HF-induced splitting of AlCl2(H2O)-NHAl(OH)2(H2O) (AlN model cluster) at its Al–N bond under aqueous conditions (3 additional explicit water molecules, 1 M etchant, pathway in which the metal first binds the incoming group) was studied in r2SCAN-D4/SMD//B3LYP-D4 (remark: this method missed its lab check; the change with temperature is unreliable; the metal has fewer neighbors than in many solids, so may react far more easily than its film; the metal may hold too few waters; ωB97M-V's barriers on metals are below measured ones; forms with a further bridge, which can be much lower, were left out), where its lg(k/s⁻¹) per bond from Eyring theory at 80 °C and c(etchant) = 1 mol/L equals 4.4.
Within r2SCAN+rVV10, the band of the antisymmetric C-H stretch of CH3 bonded to N (the higher in wavenumber of 2 such; 3 modes per cell) at the reacting site after the step O-SiMe3* + ZrCp(NMe2)3 → O-Zr(C5H5)(NMe2)2* + SiMe3(NMe2) (earlier: SiMe3(NMe2) binds at O-H and loses NMe2 as HNMe2) on α-cristobalite SiO2(101) with 4.9 single silanols per nm² (1.6 nm² cell) (remark: the product may have lower forms) is found to have a bond length averaged over the stretching bonds of 1.093 Å and a bond-projected interatomic force constant in Cartesian coordinates of 29.8 eV/Å².
InMe3 adsorbed on GaAs(100)-(2×2), ending in As dimers with one H each (coverage 0.78 per nm², reacted: split into InC2H6 (on As) and CH3 (on As), 1 In-C bond opened) was studied in HSE06-D3//r2SCAN+rVV10 (remark: not checked against measurements; other products may be lower), where its reactive adsorption energy from the gas (negative if exothermic) equals -2.08 eV.
Within PBEsol ΔSCF on HSE06 geometries, a Si atom (bonded to 3 Si at 2.34 to 2.37 Å; 2.2 Å from the defect's centre; 3.3 Å into the Si from the interface) at a Si vacancy (charge 0; 2.1 Å into the Si from the interface) in a stack of SiO2/Si(001) (biaxial strain: 1.5%, compressive) (remark: atoms' shifts narrowly missed their lab check; one small model of the interface; the frozen core made Si's shifts 12% too large in test molecules) is found to have a defect-induced shift in the Si 2p binding energy of the same atom of -0.89 eV, an initial-state Si 2p binding energy shift relative to the same atom in the defect-free structure of -0.81 eV and a final-state contribution to the Si 2p core-level shift relative to the same atom without the defect of -0.08 eV.
Within RPBE, cubic AlAs (F-43m) (constant hydrostatic P = 4 GPa, tension ∥ [111], other σij relaxed, σ and ε referenced to the state under P alone) is found to have a true tensile stress at 1% strain of 1.31 GPa, a true tensile stress at 2.5% strain of 3.25 GPa, a true tensile stress at 5% strain of 6.40 GPa, a true tensile stress at 7.5% strain of 9.32 GPa, a true tensile stress at 10% strain of 11.9 GPa and a true tensile stress at 12.5% strain of 14.1 GPa.
gaseous HfCpBr (name: bromo(cyclopentadienyl)hafnium) was studied in G0W0@ωB97X-D3(BJ)//ωB97X-D3(BJ) (remark: not checked against measurements; a ground state's spin is unsure; spin-contaminated), where its EB of occupied level 1 (numbered from the HOMO, degenerate levels grouped) equals 6.5 eV, its EB of occupied level 2 (numbered from the HOMO, degenerate levels grouped) equals 9.6 eV, its EB of occupied level 3 (numbered from the HOMO, degenerate levels grouped) equals 10.5 eV, its EB of occupied level 4 (numbered from the HOMO, degenerate levels grouped) equals 11.2 eV, its EB of occupied level 5 (numbered from the HOMO, degenerate levels grouped) equals 13.7 eV and its EB of occupied level 6 (numbered from the HOMO, degenerate levels grouped) equals 14.1 eV.
Interstitial I in TaN (P-6m2) (I takes a site of N and pushes that atom out, under 1 bar each of HI and H2, if no compound forms) was studied in r²SCAN (remark: not checked against measurements; the small cell strains the interstitial, raising its energy), where its log10 of the equilibrium concentration of dissolved I in atoms per host atom at 100 °C equals -224.6, its log10 of the equilibrium concentration of dissolved I in atoms per host atom at 400 °C equals -127.1 and its log10 of the equilibrium concentration of dissolved I in atoms per host atom at 800 °C equals -81.7.
Within optB88-vdW//rev-vdW-DF2, the reaction CuH* + H* → Cu* + H2* on Al/Cu-terminated η2-CuAl(001) (axes b < c < a) (remark: this method puts whole depositions too far uphill) is found to have a reaction energy with each species adsorbed separately of 0.92 eV.